Simulation summary

r2SCAN with semicore states run on amorphous InGaZnO4 (cooled at 270 K/ps), Zn atom (bonded to 4 O at 1.89 to 2.11 Å) (the 3rd highest in coupling of 3 such), defect-free, quenched sample 8 (remark: such values missed their lab check; a learned potential made the glass) finished: QCC C_Q for Zn-67 = -30.8 MHz
rev-vdW-DF2 run on Zr-substitutional Re in freestanding ML 1T-ZrSe₂ finished: ground-state charge for electron chemical potential at midgap = 0.00 e
rev-vdW-DF2 run on I overlayer of adatoms on Al-terminated Al₃Ti(110), 1.4 nm² cell (remark: not checked against measurements) finished: mean energy of formation per adsorbate from I2(g) at 5.7 per nm² = -1.51 eV, mean energy of formation per adsorbate from I2(g) at 6.4 per nm² = -1.45 eV
non-spin-polarized r2SCAN+rVV10//rev-vdW-DF2 in VASP run on the reaction CCCCC* → CCCC* + C* on Ir(211) (remark: the same calculation in rev-vdW-DF2 missed its lab check; these minima needn't be the lowest) finished: forward reaction barrier relative to the local minimum directly before the TS = 0.741 eV, intrinsic reverse barrier from the local minimum adjoining the transition state on the product side = 1.081 eV
DFT-r2SCAN run on Ti substituting for Si at the coincidence interface of C54 TiSi2(001) with Ru(0001), substituting on the most compressed Si site, one antisite atom per 0.79 nm², matched at 1:3 surface cells, rotated by 29.9°, Ru strained by 2% and 1.4%, with a the shortest axis and c the longest (remark: not checked against measurements; an idealized interface, with no sites tried inside the Ru) finished: bulk-to-segregation-site energy difference for the solute, substitutional in bulk TiSi₂ as reference (negative = exothermic segregation) = -0.76 eV
detailed balance with unit sticking on r2SCAN+rVV10//rev-vdW-DF2 run on adsorbed CH₃C(O)NCH₂ on Ni(111) (remark: the same calculation in rev-vdW-DF2 missed its lab check on binding energies) finished: common logarithm of the desorption rate coefficient k_des in s⁻¹ at 200 °C = -8.5, common logarithm of the desorption rate coefficient k_des in s⁻¹ at 300 °C = -3.7, common logarithm of the desorption rate coefficient k_des in s⁻¹ at 400 °C = -0.4
transition-state theory on ωB97M-V//r2SCAN+rVV10 run on amorphous HfO2 with 6.7 OH per nm², (cyclopentadienyl)tris(dimethylamido)hafnium adsorbed on a full inhibitor layer of pivalic acid (bound by tBuCOOH + OH* → C5H9O2* + H2O; 3.3 per nm²), 1.19 nm² cell, gas at 10 Pa (remark: not checked against measurements; one patch of a glass that a learned potential made; with estimated vibrations) finished: log10(equilibrium coverage) of the molecularly adsorbed species at 250 °C, as a fraction of sites and with reactions neglected = -8.7
HSE06 ΔSCF run on a-HfO₂ on a-In₂O₃, O atom (bonded to 2 In at 2.19 to 2.22 Å and 2 Hf at 2.28 to 2.35 Å; 0.3 Å into the amorphous In2O3 from the interface) in a stack (remark: atoms' shifts narrowly missed their lab check; one small model of the interface) finished: oxygen 1s binding energy minus its average over the interior of the amorphous In₂O₃ layer = 0.32 eV
r2SCAN+rVV10 run on Si(100)-(2×1) with one NH₂ and one H on each dimer (NH₂ all on the same side of the row) and adsorbed OH, coverage 0.85 per nm², intact (remark: a bond of the surface opens) finished: shortest interfacial O-Si bond, adsorbate O to substrate Si = 1.63 Å, minimum H-bond length, adsorbate O-H···N (H···acceptor distance) = 1.74 Å, maximum change in O–H bond length upon adsorption = 0.022 Å
ωB97M-V//r2SCAN+rVV10 run on a-TiO₂ (4.1 OH/nm²), reaction O-H* + HfCl4 → O-HfCl3* + HCl at a full inhibitor layer of butylphosphonic acid (bound by BuPO3H2 + OH* → PC4H10O3* + H2O; 3.4 per nm²), less one molecule per cell,, 1.46 nm² cell (remark: not checked against measurements; from a constrained structure, not a true saddle; one patch of a glass that a learned potential made; the products lie above the transition state; the reference layer relaxed to a lower form) finished: ΔE‡ relative to the separated reactants = 0.60 eV, ETS(inhibited) − ETS(uninhibited), each at its best site = 2.04 eV
rev-vdW-DF2 on r2SCAN+rVV10 geometries run on one K atom on substrate-free monolayer 1H-WS₂ with a W-centred vacancy complex that includes all six S neighbours, three from each face (remark: not checked against measurements; the empty opening is metastable; leaving the opening costs more) finished: out-of-plane migration barrier through the layer from the landing site = 1.27 eV
PBEsol + Boltzmann transport with a constant relaxation time run on α′-Ag3In [Pm-3m], r2SCAN structure (remark: the same calculation in r2SCAN missed its lab check on Hall coefficients for a constant mean free path) finished: ordinary Hall effect (OHE) coefficient at 295 K (weak field, negative for electrons) = -0.157 ×10⁻¹⁰ m³/C
transition-state theory on PBE0-D3(BJ) run on gas-phase reaction PCl3 + NH3 → PCl2(NH2) + HCl (remark: not checked against measurements; the barrier from the reactants' complex may be much higher) finished: log10 k_eff (s⁻¹) per molecule at 100 Pa co-reactant pressure and 200 °C = -0.7, log10 k_eff (s⁻¹) per molecule at 100 Pa co-reactant pressure and 300 °C = -0.1, log10 k_eff (s⁻¹) per molecule at 100 Pa co-reactant pressure and 400 °C = 0.3
rev-vdW-DF2 run on adsorbed CH₃CH(CH₃)CHC(CH₃)CH₃ on Ru(101̄5) finished: nearest-neighbour C_ads–Ru_surf distance = 2.11 Å, nearest-neighbour H_ads–Ru_surf distance = 1.87 Å, C-H bond length of the adsorbed species = 1.20 Å, r_max(C–C), adsorbate-internal bonds = 1.54 Å
rev-vdW-DF2 run on CH₃OH/Al₃Ta(110) (Al-terminated) finished: nearest-neighbour O_ads–Al_surf distance = 2.04 Å, longest C-H bond length in the adsorbate = 1.10 Å, C-O bond length of the adsorbed species = 1.46 Å, O-H bond length of the adsorbed species = 0.99 Å
ωB97X-D3(BJ) run on gaseous OsO3⁺, doublet, cation of: osmium trioxide finished: central atom–ligand distance d(Os–O) = 1.662 Å, oxygen–osmium–oxygen angle = 114 deg